Simulation summary

We ran B3LYP on CuBC$_4$N$_4$ (P$\bar{4}$3m) (biaxially strained by -1% in the (110) plane) (remark: doubtful: the step to a band edge, which was taken from another method's bands, may not hold here) and found that its calculated band gap E$_g$ is 5.15 eV.

When the Ca-Sn compound CaSn$_2$ (R$\bar{3}$m) is calculated with DFT-HSE06, the calculated band gap E$_g$ is 0.00 eV.

When unstrained Ne (solid, Fm-3m) is measured, the band gap is 21.4 eV (single crystal). When Ne (Im$\bar{3}$m) ((001) biaxial strain, ε$_∥$ = +3%, ε$_⊥$ = 0) is calculated with rVV10, the calculated band gap E$_g$ is 11.65 eV.

When the Fe-Pd-Ni compound Fe$_2$Pd$_2$Ni$_5$ (C2/m) (biaxially strained by +1.5% in the (010) plane) is calculated with DFT-HSE06, the calculated band gap E$_g$ is 0.00 eV.

We ran MS0 on D022 NbPd$_3$ (I4/mmm) (biaxially strained by -3% in the (110) plane) and found that its calculated band gap E$_g$ is 0.00 eV.

When niobium molybdenum selenide (NbMoSe$_4$) (Cmm2) is calculated with SCAN+rVV10, the calculated band gap E$_g$ is 0.00 eV.

When SbB$_3$P$_3$As (Cm) is calculated with DFT-r2SCAN, the calculated band gap E$_g$ is 0.00 eV.

When SnGe$_5$Se$_5$Te (P2/m) (at p = 3 GPa) is calculated with SCAN+rVV10, the calculated band gap E$_g$ is 0.00 eV.

Experiment gives Kr (solid, Fm-3m) a band gap of 11.7 eV (20 K, optical absorption). When Kr (Im$\bar{3}$m) is calculated with HSE06+D3, the calculated band gap E$_g$ is 8.64 eV.

When the W-Pt-Co compound WPt$_2$Co (Cmcm) (at p = 4 GPa) is calculated with DFT-HSE06, the calculated band gap E$_g$ is 0.00 eV.

We ran r2SCAN+D3(BJ) on the Ag-Au-Cu compound Ag$_2$AuCu$_5$ (Amm2) and found that its calculated band gap E$_g$ is 0.00 eV.

We ran HSEsol on silver lithium iridium hydride (AgLi$_2$IrH$_6$) (P$\bar{3}$m1) (biaxially strained by -0.5% in the (0001) plane) and found that its calculated band gap E$_g$ is 2.89 eV.